Simulation summary

crystal; symmetry; method; result; experiment
monoclinic RbAc2CuTeSe3; No. 9; DFT-r2SCAN; "theoretical density 6.59 g/cm^3; energy relative to competing phases 80 meV/atom; atomization energy per atom 4.39 eV/atom"; -
hexagonal intermetallic Sc6OsBi2; No. 189; DFT-r2SCAN; ρph(300 K) along the best-conducting direction (r2SCAN) 233.62 micro-ohm cm; -
orthorhombic Ba2AlSi3 (barium aluminum silicide); No. 44; optB86b-vdW; enthalpy of formation -0.44 eV/atom; -
trigonal Bi2Te3 (bismuth telluride); No. 164; r²SCAN+rVV10; static dielectric constant 55.3; Bi2Te3 (R-3m): static permittivity = 290 (in the basal plane)